First-principles data

RbBaF₃ [P4/nmm] / r²SCAN / magnetization M 0.00 μB per atom
Na₂GeS₃ [Cmc2₁] / r2SCAN+rVV10 / magnetization M 0.00 μB per atom
Sr4MgRe2O12 [R-3m] / r²SCAN / magnetization M 0.00 μB per atom
KBaAg₅Al₅ [Amm2] / r²SCAN / magnetization M 0.00 μB per atom
PaOS [P4/nmm] / GGA-PBE / magnetization M 0.23 μB per atom
Er2MgNi2 [Cmmm] / GGA-PBEsol (remark: 4f moments left out) / magnetization M 0.00 μB per atom
PaIrSi₃ [I4mm] / r²SCAN / magnetization M 0.13 μB per atom
ZrMo₃ [Pm-3n] / r²SCAN / magnetization M 0.00 μB per atom
Zr3Ni [Cmcm] / r²SCAN / magnetization M 0.00 μB per atom
TaMoO₂(PO₄)₂ [P4/n] / r²SCAN (remark: the magnetic order is undecided) / magnetization M 0.07 μB per atom
orthorhombic potassium thioantimonate / r2SCAN+rVV10 / magnetization M 0.00 μB per atom
Hf₈N₉ [R-3m] / r²SCAN / magnetization M 0.00 μB per atom
scheelite-type PbWO4 [I41/a] / r2SCAN+rVV10 / magnetization M 0.00 μB per atom
WP2 [Cmc21] / r2SCAN+rVV10 / magnetization M 0.00 μB per atom
V₂MoO₈ [Cm] / r²SCAN / magnetization M 0.00 μB per atom
NbPt₂ [Immm] / GGA-PBE / magnetization M 0.00 μB per atom